low-density amorphous InGaZnO₄ (5.53 g/cm³), O atom (of a hydroxyl; neighbours In at 2.19 Å (which has 6 O), In at 2.20 Å (6 O); H at 0.965 Å; 0.97 Å from the defect) at interstitial H (charge +1; as a hydroxyl; nearest metals In at 2.7 Å, In at 2.7 Å, Ga at 2.9 Å, In at 3.6 Å and Ga at 4.0 Å) by LAK ΔSCF on r2SCAN geometries (remark: a learned potential made the glass; without the cell's charged background, about 0.2 eV higher per unit of positive charge) => core-level O 1s binding-energy shift (relative to its element's mean in the defect-free film) 1.20 eV